Simulation summary

## ScCr₂Te₄ (space group C2/m, No. 12)
r2SCAN+rVV10 results
Cr quadrupolar coupling constant CQ (absolute value): 3.03 MHz
frequency of the uppermost Cr NQR line: 1.52 MHz

## Sc₃Ru₂Ga (space group P4/mmm, No. 123)
r²SCAN results
Ga quadrupolar coupling constant CQ (absolute value): 11.7 MHz
frequency of the uppermost Ga NQR line: 5.83 MHz

## Ba2SrOs3O12 (space group R-3m)
r²SCAN results
Sr quadrupolar coupling constant CQ (absolute value): 18.1 MHz
frequency of the uppermost Sr NQR line: 3.01 MHz

## HfZrN (space group P3m1, No. 156)
r²SCAN results
Zr quadrupolar coupling constant CQ (absolute value): 4.09 MHz
frequency of the uppermost Zr NQR line: 1.23 MHz
Vzz at the N nucleus: -0.37 ×10²¹ V/m²
N quadrupolar asymmetry parameter ηQ: 0.00
N quadrupolar coupling constant CQ (absolute value): 0.181 MHz
frequency of the uppermost N NQR line: 0.136 MHz

## Mg2CuZn3 (space group P63/mmc)
r²SCAN results
Cu quadrupolar coupling constant CQ (absolute value): 11.5 MHz
frequency of the uppermost Cu NQR line: 5.77 MHz
Vzz at the Zn nucleus: 2.41 ×10²¹ V/m²
Zn quadrupolar asymmetry parameter ηQ: 0.54
Zn quadrupolar coupling constant CQ (absolute value): 7.12 MHz
frequency of the uppermost Zn NQR line: 2.03 MHz

## Ba₂Pd₄Ga₃Ge (space group P-4m2, No. 115)
r²SCAN results
Ge quadrupolar coupling constant CQ (absolute value): 34.0 MHz
frequency of the uppermost Ge NQR line: 5.67 MHz

## Y₈CoAl₃ (space group P6₃mc, No. 186)
r²SCAN results
Al quadrupolar coupling constant CQ (absolute value): 3.89 MHz
frequency of the uppermost Al NQR line: 1.10 MHz

## TlPbGeTe₃ (space group P2₁/m, No. 11)
r2SCAN+rVV10 results
Ge quadrupolar coupling constant CQ (absolute value): 31.9 MHz
frequency of the uppermost Ge NQR line: 5.29 MHz

## HfNiAl₄ (space group Cmcm, No. 63)
r²SCAN results
Ni quadrupolar coupling constant CQ (absolute value): 9.94 MHz
frequency of the uppermost Ni NQR line: 5.58 MHz

## Rb3Zn2F9 (space group R-3c)
r²SCAN results
Zn quadrupolar coupling constant CQ (absolute value): 1.07 MHz
frequency of the uppermost Zn NQR line: 0.322 MHz

## Er3CuGeS7 (space group P63)
r²SCAN results
Ge quadrupolar coupling constant CQ (absolute value): 7.20 MHz
frequency of the uppermost Ge NQR line: 1.20 MHz

## TlPb2LaBr8 (space group P2/m)
r2SCAN+rVV10 results
La quadrupolar coupling constant CQ (absolute value): 15.2 MHz
frequency of the uppermost La NQR line: 3.09 MHz

## Ruddlesden–Popper Li₂SrTa₂O₇ (space group Cmcm, No. 63)
r²SCAN results
Sr quadrupolar coupling constant CQ (absolute value): 18.4 MHz
frequency of the uppermost Sr NQR line: 2.98 MHz
Vzz at the Ta nucleus: -12.7 ×10²¹ V/m²
Ta quadrupolar asymmetry parameter ηQ: 0.13
Ta quadrupolar coupling constant CQ (absolute value): 976 MHz
frequency of the uppermost Ta NQR line: 209 MHz

## HfNbNiGe₂ (space group C2/m, No. 12)
r²SCAN results
Nb quadrupolar coupling constant CQ (absolute value): 36.6 MHz
frequency of the uppermost Nb NQR line: 5.86 MHz
Vzz at the Ni nucleus: 1.49 ×10²¹ V/m²
Ni quadrupolar asymmetry parameter ηQ: 0.54
Ni quadrupolar coupling constant CQ (absolute value): 5.84 MHz
frequency of the uppermost Ni NQR line: 3.06 MHz

## Mg₂PtGe (space group P6₃/mmc, No. 194)
r²SCAN results
Ge quadrupolar coupling constant CQ (absolute value): 70.3 MHz
frequency of the uppermost Ge NQR line: 11.7 MHz

## RbKPbF₆ (space group P-31c, No. 163)
r²SCAN results
K quadrupolar coupling constant CQ (absolute value): 2.60 MHz
frequency of the uppermost K NQR line: 1.30 MHz
Vzz at the Pb nucleus: 7.01 ×10²¹ V/m²
Pb quadrupolar asymmetry parameter ηQ: 0.00
Vzz at the F nucleus: 13.1 ×10²¹ V/m²
F quadrupolar asymmetry parameter ηQ: 0.05